Computed values

Formula	System	Theory	Remark	Result
methylated amorphous SiO2 (a model of SiOCH), with 2.8 Si-CH3 and 1.4 OH per nm²	full inhibitor layer of tris(dimethylamino)(methyl)silane (bound by SiMe(NMe2)3 + H* → SiC5H15N2* + C2H7N), 1.45 nm² cell, 0.7 molecules per nm²	r²SCAN+rVV10	another form might fill its gaps; one patch of a glass that a learned potential made; the slab may have a lower form	mean Si-O bond length to the surface 1.64 Å; mean Bader (QTAIM) charge of a molecule's largest adsorbed fragment 0.87 e; change in the cell's dipole moment from the uninhibited surface (positive if its positive end points outward) 0.15 e Å
hydroxylated monoclinic ZrO2 (-111) surface with a bridging OH density of 4.5 nm⁻²	inhibitor layer of (dimethylamino)trimethylsilane (bound by SiMe3(NMe2) + H* → SiC3H9* + C2H7N), 1.33 nm² cell, 0.8 molecules per nm²	r²SCAN+rVV10	-	mean Si-O bond length to the surface 1.63 Å; mean Bader (QTAIM) charge of a molecule's largest adsorbed fragment 0.83 e; change in the cell's dipole moment from the uninhibited surface (positive if its positive end points outward) 0.17 e Å
amorphous WO3 with 4.1 OH per nm² (a model of tungsten's native oxide)	full inhibitor layer of trimethoxy(propyl)silane (bound by Si(nPr)(OMe)3 + H* → SiC5H13O2* + CH4O), 1.46 nm² cell, 2.0 molecules per nm²	r²SCAN+rVV10	one patch of a glass that a learned potential made	mean Si-O bond length to the surface 1.64 Å; mean Bader (QTAIM) charge of a molecule's largest adsorbed fragment 0.89 e; change in the cell's dipole moment from the uninhibited surface (positive if its positive end points outward) 0.75 e Å
amorphous HfO2 with 6.7 OH per nm²	full inhibitor layer of trimethoxy(phenyl)silane (bound by SiPh(OMe)3 + H* → SiC8H11O2* + CH4O), 1.19 nm² cell, 2.5 molecules per nm²	r²SCAN+rVV10	one patch of a glass that a learned potential made; sensitive to the site	mean Si-O bond length to the surface 1.60 Å; mean O-Hf bond length to the surface 2.44 Å; mean Bader (QTAIM) charge of a molecule's largest adsorbed fragment 0.82 e; change in the cell's dipole moment from the uninhibited surface (positive if its positive end points outward) 0.41 e Å